{"formula": "Eu2MgZnAl6", "sg": "C222", "case": "+1.5% biaxial strain in the (100) plane", "xc": "DFT-PBEsol", "cell volume per atom [Å^3/atom]": 21.2}
{"formula": "Y4CuZn", "sg": "P4/mmm", "xc": "MACE-MPA-0 (machine-learned potential)", "cell volume per atom [Å^3/atom]": 25.9}
{"formula": "Ti2MoPt", "sg": "P4/mmm", "xc": "r2SCAN+SOC", "cell volume per atom [Å^3/atom]": 15.6}
{"formula": "MgSn3N", "sg": "Pm-3m", "xc": "PET-OMat-S (machine-learned potential)", "cell volume per atom [Å^3/atom]": 22.5}